DFT results

crystal & symmetry & case & functional & result \\
\hline
Ga4Mg6Ba & P-6m2, no. 187 & neutral point defect V(Mg) (12-fold site), cell size N_atoms = 33 & HSE06 hybrid DFT & near-Fermi-level density of states (DOS, window half-width ≈ 0.4 eV) 0.276 states/eV per atom \\
NiAs-type aluminum phosphide (11-20) & - & d_slab = 8.9 Å & HSE06 hybrid DFT & near-Fermi-level density of states (DOS, window half-width ≈ 0.4 eV) 0.147 states/eV per atom \\
Ti3C2Si & P63/mmc & - & BEEF-vdW & near-Fermi-level density of states (DOS, window half-width ≈ 0.4 eV) 0.315 states/eV per atom \\
GaCo5Mn4 & P4/mmm, no. 123 & point defect Si(Ga), 1-in-4 replacement & N12 & near-Fermi-level density of states (DOS, window half-width ≈ 0.4 eV) 0.820 states/eV per atom; spin polarization ratio near the Fermi energy 65.62 %; total spin magnetic moment of the cell 65.13 Bohr magnetons; largest atomic spin magnetic moment 2.826 Bohr magnetons \\
Cu2Au4Sr3 & C2/m, no. 12 & - & HSE06 hybrid DFT & near-Fermi-level density of states (DOS, window half-width ≈ 0.4 eV) 0.327 states/eV per atom \\
Zr3TiTe8 & C2/m & neutral Te vacancy (site 1 of 4), 24-atom cell & r²SCAN+D3(BJ) & near-Fermi-level density of states (DOS, window half-width ≈ 0.4 eV) 0.458 states/eV per atom \\
Sr2ZnIn2 & C2/m & Mg substituting for Zn, 1 in 6 & r²SCAN+D3(BJ) & near-Fermi-level density of states (DOS, window half-width ≈ 0.4 eV) 0.629 states/eV per atom \\
FeTa4P & P4/mcc, no. 124 & point defect Zn(Fe), 1-in-4 replacement & HSE06 hybrid DFT & near-Fermi-level density of states (DOS, window half-width ≈ 0.4 eV) 0.539 states/eV per atom \\